I vacancy in Ba(OH)I (Pnma) was studied in r2SCAN+rVV10 with HSE06 band edges, where its transition level above valence band (+1/0) equals 3.84 eV, its transition level below conduction band (+1/0) equals 1.43 eV, its transition level above valence band (0/-1) equals 4.80 eV and its transition level below conduction band (0/-1) equals 0.47 eV. the (11-20) Cs3Y2Br9 surface (R-3c) (terminated by 2 Br over 2 Cs, from the bulk band edges) was studied in r2SCAN+rVV10, where its electron affinity equals 1.94 eV. Within HSE06, the (11-1) AgAlTeSe surface (Cc) (terminated by Ag over Se, from the bulk band edges) is found to have an electron affinity of 3.69 eV. A chemically disordered alloy of Cd0.886Hg0.114Te (F-43m) was studied in HSE06, where its calculated band gap with spin-orbit coupling equals 1.10 eV and its calculated gap bowing equals 0.26 eV. Within r2SCAN+rVV10 with HSE06 band edges, F on Te's site in Ag2InAlTe4 (I-4) (remark: further charges may be stable) is found to have a zero phonon line (hole capture at charge 0) of 0.77 eV, a relaxation energy (hole capture at charge 0) of 0.48 eV, a mean phonon energy (hole capture at charge 0) of 14 meV, a lower bound on the Huang Rhys factor (hole capture at charge 0) of 34.7 and a classical barrier to nonradiative capture (hole capture at charge 0) of 0.04 eV. the (001) Ta5Te2 surface (I4/mmm) (terminated by Te over Ta) was studied in r2SCAN+rVV10, where its outer atoms move out from slab middle (Te) equals 0.00 Å. Within HSE06, the B–vacancy complex (BSi–VN) in sinoite (Si2N2O) (remark: B_Si–v_N(+2) can rearrange into a lower defect; B_Si–v_N can rearrange into a lower defect; v_N can rearrange into a lower defect) is found to have a binding energy (positive if they attract) (B_Si(+1) + v_N(+1) → B_Si–v_N(+2)) of 3.73 eV. Within r2SCAN with HSE06 band edges, Al on the Zn site (AlZn) in Zn3SeS2 (Cc) (Wyck. 4a, frac. coords. 0 0.08 0) is found to have a transition level above valence band (+1/0) of 2.95 eV and a transition level below conduction band (+1/0) of 0.03 eV. Within r2SCAN with HSE06 band edges, F on O's site in Lu3Al5O12 (Ia-3d) (in the growth that favours it most) (remark: further charges may be stable) is found to have a formation energy with Fermi level at valence band top (charge +1) of -3.88 eV and a formation energy with Fermi level at valence band top (charge -1) of 8.99 eV. Within r2SCAN, the As–N complex (AsGe–NGe) in Ge-I is found to have a binding energy (positive if they attract) (As_Ge(+1) + N_Ge(-1) → As_Ge–N_Ge(0)) of 1.14 eV. Within HSE06, the (201) tetragonal Gd2Mo3O12 surface (terminated by O (out of 3 O) over O, O, Gd, 2 O (out of 3 O) and O, from the bulk band edges) is found to have an electron affinity of 3.72 eV. N on O's site in Mg6GeO8 (Fm-3m) (site 24e at 0.23 0 0) was studied in r2SCAN with HSE06 band edges, where its unpaired electrons (charge +2) equals 3, its unpaired electrons (charge +1) equals 2, its unpaired electrons (charge 0) equals 1 and its unpaired electrons (charge -1) equals 0.00. The (110) surface of NpH2 (Fm-3m) (ending in half a plane of NpH2 over NpH2) was studied in r2SCAN, where its surface energy equals 0.98 J/m². the (110) luzonite-type In0.25Ga0.75P surface (terminated by InGaP2 over P, from the bulk band edges) was studied in HSE06, where its electron affinity equals 3.53 eV. Within HSE06, the Mg–vacancy complex (MgB–VB) in BN (F-43m) (remark: Mg_B–v_B(-4) may not be converged; Mg_B–v_B can rearrange into a lower defect) is found to have a transition level above valence band (-3/-4) of 5.05 eV and a transition level below conduction band (-3/-4) of 0.74 eV. Within HSE06, the (100) surface of BaSrNb4O12 (P4/mmm) (ending in half a plane of O over SrNb2O2, from the bulk band edges) is found to have an electron affinity of 5.32 eV. Within r2SCAN+rVV10, a neutral Co vacancy in CaCoSi (P4/nmm) (Co-rich) is found to have a formation energy of 1.58 eV. Within r2SCAN with HSE06 band edges, Ca on the In site (CaIn) in CaIn2F8 (C2/m) (remark: further charges may be stable) is found to have a transition level above valence band (0/-1) of 1.96 eV and a transition level below conduction band (0/-1) of 4.94 eV. MnSb2F12 (P-1) was studied in r2SCAN+U+rVV10, where its layer thickness between outermost nuclei equals 7.42 Å, its layer spacing in the crystal equals 8.15 Å and its shortest contact between layers equals 2.81 Å. the (100) KBiP2S7 surface (P21/c) (terminated by S over S and BiS, from the bulk band edges) was studied in HSE06, where its electron affinity equals 3.82 eV. A Si vacancy (VSi) in wurtz-stannite Cu2MgSiSe4 was studied in HSE06 (remark: further charges may be stable), where its transition level above valence band (+2/+1) equals 0.36 eV, its transition level below conduction band (+2/+1) equals 1.81 eV, its transition level above valence band (+1/-1) equals 0.67 eV, its transition level below conduction band (+1/-1) equals 1.51 eV, its transition level above valence band (-1/-2) equals 1.18 eV and its transition level below conduction band (-1/-2) equals 1.00 eV. Within r2SCAN, the (11-20) SrGe7P12 surface (R-3) (terminated by Ge over P, from the bulk band edges) is found to have an ionization energy of 4.93 eV. Sn hopping between interstitial positions in bulk 2H-MoS2 (+2 charge state) was studied in HSE06 (remark: r2SCAN's barrier changed by -0.30 eV from the smaller supercell to the larger, so it may not be converged in the cell's size), where its migration barrier (within the (0 0 1) plane) equals 1.32 eV. Within r2SCAN, the (001) Ni2MnGa surface (I4/mmm) (terminated by a half layer of MnGa over 2 Ni) is found to have an outer atoms move out from slab middle (Mn) of -0.15 Å and an outer atoms move out from slab middle (Ga) of -0.29 Å.